* interstitial O at the asymmetric 64° grain boundary (8 -9 1 12)/(3 2 -5 -18) in hcp Ru, site ranked 47 of 159 from the most stable by a learned potential, 0.8 solute atoms per nm²: PBEsol + Landauer transport (remark: the same calculation in r2SCAN missed its lab check on pure metals' clean boundaries) excess specific resistance relative to the clean boundary 0.023 fΩ m², specific resistance (resistance × area) 0.714 fΩ m², mean reflection coefficient for electrons arriving from the (8 9̄ 1 12) grain 54.2 %, mean reflection coefficient for electrons arriving from the (3 2 5̄ 1̄8) grain 56.0 %, G/A (Landauer) 0.7711 ×10¹⁵ S/m²
* H at an interstitial site in amorphous In-Ga-Zn oxide (In:Ga:Zn = 4:1:1 at. ratio), N = 174 atoms, sample 2, E_F − E_CBM = 0, with respect to ½H₂: r²SCAN (remark: a learned potential made the glass; not checked against measurements) E_f at the most stable site (q = +1) -1.34 eV, minimum E_form over sites (q = -1, non-hydride structures omitted at q = -1) 0.95 eV
* α-cristobalite SiO₂(101) surface with 4.9 single silanols/nm², etch step (*O)3Si(SH) + HCl(g) → (*O)3SiCl + H2S(g) (HCl replacing SH), A_cell = 1.63 nm²: r2SCAN+rVV10 zero-point energy term in the adsorption energy of the pre-reaction complex 0.04 eV, zero-point correction ΔE_ZPE to the energy of reaction from isolated reactants to isolated products 0.00 eV
* gas-phase reaction IrH(CO)4 → IrH(CO)3 + CO: optB88-vdW//PBE0-D3(BJ) (remark: not checked against measurements) 298 K enthalpy of reaction 104.7 kJ/mol
* neutral Ca atom in vacuum, unrestricted Kohn–Sham, lowest solution located: scalar-relativistic r2SCAN net number of unpaired spins 0.00, highest occupied orbital energy -3.83 eV
* polar Pca2₁ phase of HfO₂ with 6.25 cat.% Gd and 6.25 cat.% Ta, unstressed, one Hf₂₈Gd₂Ta₂O₆₄ special quasi-random structure, single-domain, long axis labelled 1, positive 3 along the polarization relative to the fluorite parent phase: GGA-PBEsol (remark: not checked against measurements) piezoelectric coefficient e33 -1.40 C m⁻², piezoelectric coefficient e31 -1.62 C m⁻², piezoelectric coefficient e32 -1.43 C m⁻², piezoelectric coefficient e15 -0.23 C m⁻², piezoelectric coefficient e24 0.72 C m⁻²
* bare (001) surface of the monoclinic polymorph of HfO₂, ordered monolayer of the thiol C8H18S (R-SH → RS* + H*, R = octyl, H* on a surface anion), Γ = 3.79 molecules nm⁻², 1/cell: r2SCAN+rVV10 on rev-vdW-DF2 geometries (remark: not checked against measurements) energy change per molecule on reaction of the gas with the uncoated surface (negative if energy is released) -2.41 eV
* amorphous Ga-Zn oxide (Ga:Zn = 1:5), Zn atom (bonded to 4 O; 3.71 Å from the defect) at an O vacancy (charge 0; the missing O was bonded to 4 Zn; nearest metals Zn at 1.6 Å, Zn at 1.7 Å, Zn at 1.7 Å, Zn at 1.9 Å and Zn at 3.7 Å): r²SCAN (remark: such values missed their lab check; a learned potential made the glass) electric quadrupole interaction constant C_Q(⁶⁷Zn) 30.2 MHz, quadrupolar asymmetry parameter η_Q 0.45
* vitreous MgSiO₃, reaction Mg-O + HF → Mg-F + H-O of one molecule with one Mg-O bond, at one 3.05 Å bond picked as typical, with the attacked Mg bonded to 5 O, and the leaving O to 2 Si at angles of 77° and 149° to the bond: PBE0-D3(BJ) on r2SCAN+rVV10 geometries (remark: a learned potential made the glass; the attacked bond doesn't fully break) computed E_g(Γ) at the transition state 6.23 eV, computed supercell band gap at Γ in the product state 6.22 eV
* gas-phase dissociative electron attachment e⁻ + Me-amd → CH3NC(CH3)NCH2 + H⁻, parent molecule: the neutral radical of the N,N'-dimethylacetamidinato ligand: ωB97M-V//ωB97X-D3(BJ) (remark: not checked against measurements) reaction threshold energy from thermochemistry at 0 K 0.97 eV
* gaseous SnMe3F, name: fluorotrimethyltin: CCSD(T)//ωB97X-D3(BJ) (remark: not checked against measurements) vertical ionization energy 10.26 eV, IP_ad 9.29 eV
* gaseous SiCl3(OAc), name: (acetato)trichlorosilane: ωB97M-V//ωB97X-D3(BJ) proportion of O 2p character in the vertically ionised molecular orbital 81 %, proportion of C 2p character in the vertically ionised molecular orbital 9 %, proportion of Cl 3p character in the vertically ionised molecular orbital 6 %, rms radius of the orbital vacated by ionization without geometry relaxation 1.6 angstrom
* non-crystalline In-Zn oxide of metal composition In:Zn = 5:1, O vacancy (charge +1; the missing O was bonded to 3 In; nearest metals In at 2.0 Å, In at 2.0 Å, In at 2.3 Å, Zn at 3.4 Å and Zn at 3.5 Å): HSE06 on r2SCAN geometries (remark: not checked against measurements; a learned potential made the glass; it may ionize in a larger cell; this form is never the stable one in HSE06) second-moment width √M_2 of the full In, Ga and H ESR hyperfine envelope 320.3 mT, overall ESR hyperfine broadening from In, Ga and H nuclei (standard deviation σ, single dominant nucleus excluded) 59.8 mT, normalized participation ratio of the spin density (~170-atom cell) 0.055
* MoI₃ on Si-terminated tetragonal MoSi₂(112): rev-vdW-DF2 d_min(Mo–Si), adsorbate Mo to surface Si 2.49 angstrom, minimum Mo(ads)-Mo(surf) bond distance 3.18 angstrom, d_min(I–Si), adsorbate I to surface Si 2.60 angstrom, longest Mo–I bond in the adsorbed species 3.11 angstrom
* β-Si₃N₄(0001) with 6.0 OH and 6.0 NH per nm², in which F has replaced 4.0 OH per nm², 1.50 nm² slab cell: r2SCAN+rVV10 (remark: the starting surface has a lower form) n_bb,broken per simulation cell 0.0
* Al(CH₃)₃Cl* dissociation into Al(CH₃)₂Cl* and CH₃* on Cu(111): rev-vdW-DF2 aluminum-carbon distance in the activated complex (bond being broken) 3.31 angstrom, abs(ν_imag) at the TS, rigid slab 34 cm^-1, net Bader charge on the adsorbate in the activated complex -0.37 e, zero-point energy correction to the forward activation energy 0.02 eV
* gas-phase SiFCl fragmenting into SiF and atomic chlorine: r2SCAN-D4//ωB97X-D3(BJ) (remark: not checked against measurements) energy required to break the bond at T = 0 K 4.65 eV
* the first transition state in the aqueous cleavage of the Hf-O bond of Hf(OH)3-OZr(OH)3 (a cluster model of doped or mixed HfO2) by HF, 3 further explicit waters, etchant at 1 mol/L, a path on which the metal first binds the new group; at this point: Hf-F forms: B3LYP-D4/C-PCM d(Hf–O) for the bond to the leaving group 2.119 angstrom, imaginary frequency (absolute value) 98 cm^-1, length of the forming Hf–F bond 2.996 angstrom, angle between the incoming and leaving groups at the reaction center 77 degrees
* B at the Σ3 (111)[11̄0] symmetric tilt grain boundary of bcc Mo, Γ = 1/0.69 atoms/nm²: r²SCAN (remark: not checked against measurements) segregation energy of the interstitial solute to the free surface, referenced to an interstitial site in bulk Mo, most favourable site on either fracture surface (negative favours segregation) -1.93 eV
* ZrO₂:Nb,N (antipolar Pbca, Nb = 12.5% of cations, N = 6.25% of anions), σ = 0, single SQS configuration, Zr₂₈Nb₄O₆₀N₄: r²SCAN (remark: not checked against measurements) energy relative to the polar orthorhombic Pca2_1 phase 0.0 meV per formula unit
* Te-substituted Pca2₁ HfO₂, 3.12% of cation sites, zero external stress, single Hf₃₁TeO₆₄ SQS cell, concerted ferroelectric switching by O migration across the cation layers via Pbcm: LDA (remark: the same calculation in r2SCAN+rVV10 missed its lab check; real films switch at far lower fields) E_c,int from the path's maximum slope, forward direction 19.1 MV/cm, backward intrinsic coercive field (maximum-slope estimate from the switching path) 18.3 MV/cm
* GaCl⁻ + PH₃⁺ ion-pair channel of gas-phase GaCl(PH₃) under electron impact: CCSD(T)//ωB97X-D3(BJ) (remark: not checked against measurements) reaction threshold energy from thermochemistry at 0 K 9.74 eV
* O vacancy in the vicinity of the a-InGaZnO₄/a-Al₂O₃ interface, mixed Al/In coordination (2 Al, 2 In), 0.4 Å inside a-Al₂O₃ from interface 2: HSE06 (remark: one site in one model) M_tot (spin) for charge state +2 0.00 μ_B, shortest Al-Al distance across the vacancy in charge state +2 2.81 angstrom
* (O₂)_i in amorphous In–Ga–Zn–O (In:Ga:Zn = 3:2:1), defect charge state 0, spin-1 O₂ molecule, neither O metal-bound: r²SCAN (remark: a learned potential made the glass) d_O–O 1.212 angstrom, highest local vibrational mode frequency of the defect (harmonic, frozen host) 1507 cm^-1, average Bader charge of those O atoms -0.08 e